Calculated properties

Q: What does DFT (PBE) give for PbHgSSe [Pmm2]?
A: The V/N is 28.2 A^3/atom.

Task: estimate the DFT (PBEsol) result for the lead oxide Pb6O [P-31c, trigonal] (-2% biaxial strain in the (0001) plane).
Answer: a 5.946 angstrom, unit-cell edge length c 11.95 angstrom, calculated density 11.43 g/cm^3, average nearest-neighbor distance 2.527 angstrom, minimum first-shell distance around O 2.527 angstrom and longest O–neighbour distance in the first coordination sphere 2.527 angstrom

Q: What does r2SCAN meta-GGA give for intermetallic Co3Al5 [Pm, monoclinic] (remark: doubtful: it includes the strain energy of another functional's geometry)?
A: The formation energy from the elements is -0.25 eV/atom.

Task: estimate the DFT (PBEsol) result for the nickel titanium tin oxide Ni4TiSnO8 [F-43m, cubic] (remark: not the ground state).
Answer: calculated density 5.977 g/cm^3, average nearest-neighbor distance 1.945 angstrom, a 8.379 angstrom and average distance from the Sn site to its 4 nearest neighbors 1.983 angstrom

Q: What does GFN1-xTB (tight binding) give for AlGa3P2As2 [Amm2, orthorhombic] (-2.4% uniaxial strain along [010])?
A: The V/N is 22.4 A^3/atom.

Q: What does PET-MAD-S 1.6 (machine-learned potential) give for Sn3Si5 [Cm]?
A: The V/N is 25.2 A^3/atom.

Task: estimate the DFT (PBE) result for In2GaP2As [P3m1] (remark: doubtful: the gap is so narrow that the bands may be inverted).
Answer: directionally averaged hole effective mass (harmonic mean) 0.058 m0

Task: estimate the DFT (PBE) result for Zr3GeO8 [I-42m] (+1.6% biaxial strain in the (001) plane, other dimensions held).
Answer: average nearest-neighbor distance 1.977 angstrom, minimum first-shell distance around Zr 2.078 angstrom and longest Zr–neighbour distance in the first coordination sphere 2.268 angstrom